[PBEsol on HSE06 geometries] aluminum nitride, N_i-N_i, charge -1, spin 1/2, about C1 symmetry, nucleus: Al with 5 N at 1.90 to 2.00 Å, 1.91 Å from the atom with the most spin (remark: the isotropic part lacks core polarization): isotropic ²⁷Al hyperfine coupling a = 16.1 MHz, axial ²⁷Al hyperfine coupling b (A∥ = a + 2b) = 3.60 MHz
[HSE06] α-Al2O3 in R-3c, Hf on Al's site next to Hf on Al's site, charge 0, spin 1, about Ci symmetry, nucleus: Al with 6 O at 1.77 to 2.03 Å, 3.32 Å from the atom with the most spin, mean of 2 alike (remark: the ground state is unsure; the isotropic part lacks core polarization): isotropic ²⁷Al hyperfine coupling a = 14.2 MHz, axial ²⁷Al hyperfine coupling b (A∥ = a + 2b) = 0.92 MHz